Computed values

Compound & Space group & Case & Theory & Volume [Å³/atom] \\
\hline
NbMo3N4 & P-6m2 & P-6m2 order with 6% unlike pairs & DFT (PBE) & 10 \\